First-principles data

r2SCAN+rVV10 run on RbTl3I4 (Cmmm) finished: V/N = 43.6 Å³ per atom
r2SCAN+rVV10 run on orthorhombic TlAgUS3 (#63) finished: number of electrons in occupied 5f states per U atom = 2.9, normalized first moment of the occupied U 5f projected density of states about the VBM = -0.99 eV, number of electrons in occupied 3p states per S atom = 4.5, normalized first moment of the occupied S 3p projected density of states about the VBM = -3.26 eV
DFT (r2SCAN) run on orthorhombic calcium zinc oxysulfide (CaZnOS) (#36) finished: mean Ca Bader volume = 12.9 Å^3, mean Zn Bader volume = 12.2 Å^3, mean O Bader volume = 15.8 Å^3, mean S Bader volume = 29.5 Å^3
DFT (r2SCAN) run on CaMg4Ge3 (P4/mmm) finished: bulk modulus B0 = 55 GPa
DFT (r2SCAN) run on tetragonal CrPt6Zn (#123) finished: shortest Cr–Pt bond length = 2.75 Å, shortest Pt–Pt bond length = 2.75 Å, shortest Pt–Zn bond length = 2.76 Å
DFT (r2SCAN) run on orthorhombic VCoNiPt (#47) finished: shortest Ni–Pt bond length = 2.57 Å, shortest V–Co bond length = 2.57 Å
r2SCAN+rVV10 run on PbPaNS2 (P4/nmm) finished: calculated minimum vertical gap between the valence and conduction bands = 0.78 eV, calculated Eg^SOC = 0.68 eV
DFT (r2SCAN) run on orthorhombic LaPt2Ge (#62) finished: DOS at EF = 0.26 per eV per atom
DFT (r2SCAN) run on hexagonal Sc6RuTe2 (#189) (remark: elastically unstable) finished: stiffness matrix element C11 = 88.8 GPa, stiffness matrix element C12 = 95.7 GPa, stiffness matrix element C13 = 45.7 GPa, stiffness matrix element C33 = 120 GPa, stiffness matrix element C44 = 55.5 GPa
DFT (r2SCAN) run on cubic tricopper silicide (Cu3Si) (#223) finished: interband contribution to ε2 at 0.5 eV = 29, interband contribution to ε2 at 0.75 eV = 20, interband contribution to ε2 at 1 eV = 13, interband contribution to ε2 at 1.25 eV = 14, interband contribution to ε2 at 1.5 eV = 32, interband contribution to ε2 at 2 eV = 41
DFT (r2SCAN) run on tetragonal Ti2FeRh (#123) finished: mean Ti Bader volume = 9.8 Å^3, mean Fe Bader volume = 16.4 Å^3, mean Rh Bader volume = 20.0 Å^3
r2SCAN+U run on ScPuO3 (Pnma) finished: magnitude of the spin contribution to the plutonium magnetic moment in the presence of SOC = 4.21 μ_B